Q: What does r²SCAN molecular dynamics give for the recoil ejection of HfF from the surface of initially bare monoclinic HfO2(-111), then modified (added HF: 0.8 per nm²) (kick along the outward normal to the group HfF as a whole with ligands that it shared with its neighbours, which has 6 Hf-O and 1 F-Hf bonds to the surface and whose Hf lies 1.71 Å below the highest atom, 1.31 nm² cell at 0 K, one trajectory after a recoil of 16.88 eV, the departing fragment being the kicked atoms with any ligands that hung on them, less any that have broken away) (remark: may be off, as the trajectory didn't conserve energy well)?
A: The decelerating force on the departing fragment at 13.3 fs is 6.14 eV/Å, the decelerating force on the departing fragment at 26.8 fs is 6.78 eV/Å, the decelerating force on the departing fragment at 43.3 fs is 6.01 eV/Å, the decelerating force on the departing fragment at 62.8 fs is 5.79 eV/Å, the decelerating force on the departing fragment at 86.8 fs is 3.20 eV/Å and the decelerating force on the departing fragment at 119.8 fs is 3.36 eV/Å.